r2SCAN+D3(BJ) gives ordered BeBr0.5Cl1.5 (#8) a ΔEf of -1.56 eV atom⁻¹.

DFT (PBE) gives the Cd2 Mg1 S2 Se1 (11-20) surface (#156) (8.4 Å thin film) a surface energy of 0.37 J m-2.